## amorphous Al2O3 surface at a coverage of 7.2 OH per nm², surface Al atom (bonded to 6 O; 3.6 Å below the adsorbate-free surface's top heavy atom) beside reacted F2 (split into 2 × F (on Al)), adsorbed at an areal density of 0.90/nm²
HSE06 ΔSCF on r2SCAN+rVV10 geometries results
remark: its lab check passed, but had no case like this; one small patch, and a learned potential made the glass; the surface is metastable, as it has a lower form; other products may be lower
ΔBE(Al 2p3/2) vs. the substrate peak: 0.34 eV